HISS run on interstitial C near the interface between nitrided SiO₂ and the polar faces of 4H-SiC, 2.2 Å into the amorphous SiO2 from interface 2, the C face, (000-1), of 4H-SiC against nitrided SiO2, bonded to 1 O + 1 Si at charge +2, bonded to 1 O + 2 Si at charge -2 (remark: one site in one model; a metastable level in HSE06; includes a wider rearrangement of the stack; the same calculation in HSE06 missed its lab check) finished: transition level above valence band of 4H-SiC (+1/0) = 0.64 eV